First-principles data

Crystal & Symmetry & Method & Result \\
\hline
Hg2PCl & Pmma & r²SCAN+rVV10 & 5d-projected electron count per Hg site in the occupied bands 9.9; mercury 5d band centre (filled states only, valence band top at zero) -6.12 eV; 3p-projected electron count per P site in the occupied bands 4.2; phosphorus 3p band centre (filled states only, valence band top at zero) -2.27 eV; 3p-projected electron count per Cl site in the occupied bands 5.7; chlorine 3p band centre (filled states only, valence band top at zero) -1.99 eV \\
Sr4V3O10 & Immm & r²SCAN+U & 3d-projected electron count per V site in the occupied bands 3.0; barycentre of the filled part of the V 3d band referenced to the Fermi energy -4.26 eV; 2p-projected electron count per O site in the occupied bands 5.1; barycentre of the filled part of the O 2p band referenced to the Fermi energy -4.09 eV \\
Y4Bi3Te & I4/mmm & r²SCAN+rVV10 & 4d-projected electron count per Y site in the occupied bands 2.0; 6s-projected electron count per Bi site in the occupied bands 1.6; barycentre of the filled part of the Bi 6s band referenced to the Fermi energy -11.39 eV; 6p-projected electron count per Bi site in the occupied bands 3.9; barycentre of the filled part of the Bi 6p band referenced to the Fermi energy -2.83 eV; 5s-projected electron count per Te site in the occupied bands 1.6 \\
intermetallic ZrPt$_2$Cu & No. 123 & r²SCAN & 4d-projected electron count per Zr site in the occupied bands 2.9; barycentre of the filled part of the Zr 4d band referenced to the Fermi energy -3.60 eV; 5d-projected electron count per Pt site in the occupied bands 9.0; barycentre of the filled part of the Pt 5d band referenced to the Fermi energy -3.81 eV; 3d-projected electron count per Cu site in the occupied bands 9.7; barycentre of the filled part of the Cu 3d band referenced to the Fermi energy -2.78 eV \\
rhodium tin silicide Rh$_2$SnSi & No. 59 & r²SCAN & 3p-projected electron count per Si site in the occupied bands 2.5; barycentre of the filled part of the Si 3p band referenced to the Fermi energy -4.44 eV \\
barium strontium antimonide Ba$_2$Sr$_2$Sb$_3$ & No. 12 & r²SCAN+rVV10 & 5p-projected electron count per Ba site in the occupied bands 6.0; barium 5p band centre (filled states only, valence band top at zero) -13.53 eV; 5s-projected electron count per Sb site in the occupied bands 1.8; antimony 5s band centre (filled states only, valence band top at zero) -7.94 eV; 5p-projected electron count per Sb site in the occupied bands 4.8; antimony 5p band centre (filled states only, valence band top at zero) -1.10 eV \\
intermetallic Y$_5$Ru$_4$Rh & No. 123 & r²SCAN & 4d-projected electron count per Y site in the occupied bands 2.0; barycentre of the filled part of the Y 4d band referenced to the Fermi energy -1.88 eV; 4d-projected electron count per Ru site in the occupied bands 7.5; barycentre of the filled part of the Ru 4d band referenced to the Fermi energy -1.43 eV; 4d-projected electron count per Rh site in the occupied bands 8.4; barycentre of the filled part of the Rh 4d band referenced to the Fermi energy -2.15 eV \\
C$_6$H$_{14}$Cl$_2$N$_2$O$_2$Pt & No. 7 & r²SCAN+rVV10 & 2p-projected electron count per N site in the occupied bands 3.2; nitrogen 2p band centre (filled states only, valence band top at zero) -6.48 eV; 1s-projected electron count per H site in the occupied bands 0.7; hydrogen 1s band centre (filled states only, valence band top at zero) -5.66 eV; 5d-projected electron count per Pt site in the occupied bands 8.5; platinum 5d band centre (filled states only, valence band top at zero) -1.74 eV \\
lanthanum iridium antimonide La$_3$Ir$_3$Sb$_4$ & No. 220 & r²SCAN & 5d-projected electron count per La site in the occupied bands 2.2; barycentre of the filled part of the La 5d band referenced to the Fermi energy -2.70 eV; 4f-projected electron count per La site in the occupied bands 0.2; barycentre of the filled part of the La 4f band referenced to the Fermi energy -1.91 eV; 5d-projected electron count per Ir site in the occupied bands 8.1; barycentre of the filled part of the Ir 5d band referenced to the Fermi energy -2.54 eV \\
potassium magnesium tungsten oxide K$_4$MgW$_3$O$_{12}$ & No. 2 & r²SCAN & 3p-projected electron count per K site in the occupied bands 6.0; potassium 3p band centre (filled states only, valence band top at zero) -10.74 eV; 5d-projected electron count per W site in the occupied bands 3.2; tungsten 5d band centre (filled states only, valence band top at zero) -3.10 eV; 2p-projected electron count per O site in the occupied bands 4.9; oxygen 2p band centre (filled states only, valence band top at zero) -1.56 eV \\
W$_3$TeO$_{12}$ & No. 1 & r²SCAN & 2p-projected electron count per O site in the occupied bands 4.9; oxygen 2p band centre (filled states only, valence band top at zero) -2.55 eV \\
BiBa$_6$Te$_2$I$_3$ & No. 12 & r²SCAN+rVV10 & 5s-projected electron count per Te site in the occupied bands 1.8; barycentre of the filled part of the Te 5s band referenced to the Fermi energy -11.81 eV; 5p-projected electron count per Te site in the occupied bands 5.4; barycentre of the filled part of the Te 5p band referenced to the Fermi energy -3.57 eV; 5p-projected electron count per I site in the occupied bands 5.7; barycentre of the filled part of the I 5p band referenced to the Fermi energy -5.54 eV \\
intermetallic HfCoIn & No. 189 & r²SCAN & 5p-projected electron count per In site in the occupied bands 2.5; barycentre of the filled part of the In 5p band referenced to the Fermi energy -2.98 eV \\
SrLa2TiN4 & Cmcm & r²SCAN & 2p-projected electron count per N site in the occupied bands 4.1; nitrogen 2p band centre (filled states only, valence band top at zero) -1.64 eV \\
C$_{10}$H$_8$Hg$_2$N$_6$S$_4$ & No. 15 & r²SCAN+rVV10 & 5d-projected electron count per Hg site in the occupied bands 9.9; mercury 5d band centre (filled states only, valence band top at zero) -5.58 eV; 2p-projected electron count per C site in the occupied bands 2.6; carbon 2p band centre (filled states only, valence band top at zero) -4.49 eV; 2p-projected electron count per N site in the occupied bands 3.6; nitrogen 2p band centre (filled states only, valence band top at zero) -3.24 eV \\
intermetallic Ca$_2$Pd$_3$ZnAl$_4$ & No. 115 & r²SCAN & 4d-projected electron count per Pd site in the occupied bands 9.4; barycentre of the filled part of the Pd 4d band referenced to the Fermi energy -3.75 eV; 3d-projected electron count per Zn site in the occupied bands 9.9; barycentre of the filled part of the Zn 3d band referenced to the Fermi energy -7.67 eV; 3p-projected electron count per Al site in the occupied bands 2.5; barycentre of the filled part of the Al 3p band referenced to the Fermi energy -2.77 eV \\
intermetallic CaLa$_2$Sc$_2$In$_5$ & No. 127 & r²SCAN & 5s-projected electron count per In site in the occupied bands 1.2; barycentre of the filled part of the In 5s band referenced to the Fermi energy -5.49 eV; 5p-projected electron count per In site in the occupied bands 2.3; barycentre of the filled part of the In 5p band referenced to the Fermi energy -2.01 eV \\
tin vanadium fluoride SnVF$_4$ & No. 65 & r²SCAN+U & 5s-projected electron count per Sn site in the occupied bands 1.8; tin 5s band centre (filled states only, valence band top at zero) -5.46 eV; 5p-projected electron count per Sn site in the occupied bands 0.7; tin 5p band centre (filled states only, valence band top at zero) -7.00 eV; 3d-projected electron count per V site in the occupied bands 3.4; vanadium 3d band centre (filled states only, valence band top at zero) -0.86 eV \\
intermetallic MgPdAg$_{14}$ & No. 38 & r²SCAN & 4d-projected electron count per Pd site in the occupied bands 9.6; barycentre of the filled part of the Pd 4d band referenced to the Fermi energy -2.36 eV; 4d-projected electron count per Ag site in the occupied bands 9.9; barycentre of the filled part of the Ag 4d band referenced to the Fermi energy -4.77 eV \\
C$_4$H$_8$O$_2$S$_2$ & No. 14 & r²SCAN+rVV10 & 2p-projected electron count per C site in the occupied bands 3.2; carbon 2p band centre (filled states only, valence band top at zero) -5.22 eV; 1s-projected electron count per H site in the occupied bands 0.7; hydrogen 1s band centre (filled states only, valence band top at zero) -5.66 eV; 2p-projected electron count per O site in the occupied bands 4.9; oxygen 2p band centre (filled states only, valence band top at zero) -2.66 eV \\
LiCuCdF6 & P-31c & r²SCAN & 3d-projected electron count per Cu site in the occupied bands 8.7; copper 3d band centre (filled states only, valence band top at zero) -3.17 eV; 4d-projected electron count per Cd site in the occupied bands 9.9; cadmium 4d band centre (filled states only, valence band top at zero) -4.77 eV; 2p-projected electron count per F site in the occupied bands 5.7; fluorine 2p band centre (filled states only, valence band top at zero) -2.04 eV \\
intermetallic Nb$_5$V & No. 12 & r²SCAN & 4d-projected electron count per Nb site in the occupied bands 4.3; barycentre of the filled part of the Nb 4d band referenced to the Fermi energy -1.73 eV; 3d-projected electron count per V site in the occupied bands 3.8; barycentre of the filled part of the V 3d band referenced to the Fermi energy -1.40 eV \\
NaH2AsO4·H2O & P21/m & r²SCAN+rVV10 & 2p-projected electron count per O site in the occupied bands 5.0; oxygen 2p band centre (filled states only, valence band top at zero) -2.30 eV \\
intermetallic YSc$_2$MgRh$_4$ & No. 166 & r²SCAN & 4d-projected electron count per Y site in the occupied bands 2.2; barycentre of the filled part of the Y 4d band referenced to the Fermi energy -2.77 eV; 3d-projected electron count per Sc site in the occupied bands 1.7; barycentre of the filled part of the Sc 3d band referenced to the Fermi energy -2.48 eV; 4d-projected electron count per Rh site in the occupied bands 8.5; barycentre of the filled part of the Rh 4d band referenced to the Fermi energy -2.51 eV \\
K3Ac3SnS8 & R-3m & r²SCAN+rVV10 & 3p-projected electron count per K site in the occupied bands 6.0; potassium 3p band centre (filled states only, valence band top at zero) -12.30 eV; 6d-projected electron count per Ac site in the occupied bands 1.7; 5f-projected electron count per Ac site in the occupied bands 0.5; actinium 5f band centre (filled states only, valence band top at zero) -1.93 eV; 5s-projected electron count per Sn site in the occupied bands 1.2 \\
intermetallic EuPdZn & No. 62 & r²SCAN & 3d-projected electron count per Zn site in the occupied bands 10; barycentre of the filled part of the Zn 3d band referenced to the Fermi energy -7.38 eV \\
Zr2Pt2SnGe & Pm & r²SCAN & 5p-projected electron count per Sn site in the occupied bands 3.0; tin 5p band centre (filled states only, valence band top at zero) -2.68 eV; 4s-projected electron count per Ge site in the occupied bands 1.5; germanium 4s band centre (filled states only, valence band top at zero) -8.54 eV; 4p-projected electron count per Ge site in the occupied bands 3.1; germanium 4p band centre (filled states only, valence band top at zero) -2.70 eV \\
KLu(SO4)2 & R-3 & r²SCAN & 3p-projected electron count per K site in the occupied bands 6.0; potassium 3p band centre (filled states only, valence band top at zero) -10.72 eV; 5d-projected electron count per Lu site in the occupied bands 1.1; lutetium 5d band centre (filled states only, valence band top at zero) -4.17 eV; 4f-projected electron count per Lu site in the occupied bands 14; lutetium 4f band centre (filled states only, valence band top at zero) -1.80 eV \\
G-type praseodymium pyrosilicate & - & r²SCAN & 5d-projected electron count per Pr site in the occupied bands 1.1; praseodymium 5d band centre (filled states only, valence band top at zero) -2.39 eV; 3p-projected electron count per Si site in the occupied bands 0.9; silicon 3p band centre (filled states only, valence band top at zero) -3.61 eV; 2p-projected electron count per O site in the occupied bands 5.0; oxygen 2p band centre (filled states only, valence band top at zero) -1.97 eV \\
thallium cobalt gallium fluoride TlCoGaF$_6$ & No. 5 & r²SCAN+U & 6s-projected electron count per Tl site in the occupied bands 1.9; thallium 6s band centre (filled states only, valence band top at zero) -2.08 eV; 6p-projected electron count per Tl site in the occupied bands 0.3; thallium 6p band centre (filled states only, valence band top at zero) -3.91 eV; 3d-projected electron count per Co site in the occupied bands 7.1; cobalt 3d band centre (filled states only, valence band top at zero) -2.12 eV \\
barium palladium gold phosphide Ba$_2$Pd$_6$AuP & No. 12 & r²SCAN & 5p-projected electron count per Ba site in the occupied bands 6.0; barycentre of the filled part of the Ba 5p band referenced to the Fermi energy -13.41 eV; 4d-projected electron count per Pd site in the occupied bands 9.4; barycentre of the filled part of the Pd 4d band referenced to the Fermi energy -2.63 eV; 5d-projected electron count per Au site in the occupied bands 9.7; barycentre of the filled part of the Au 5d band referenced to the Fermi energy -4.22 eV \\
SrCo$_3$P$_4$O$_{14}$ & No. 14 & r²SCAN+U & 3d-projected electron count per Co site in the occupied bands 7.2; cobalt 3d band centre (filled states only, valence band top at zero) -2.33 eV; 3p-projected electron count per P site in the occupied bands 1.1; phosphorus 3p band centre (filled states only, valence band top at zero) -6.09 eV; 2p-projected electron count per O site in the occupied bands 5.1; oxygen 2p band centre (filled states only, valence band top at zero) -3.75 eV \\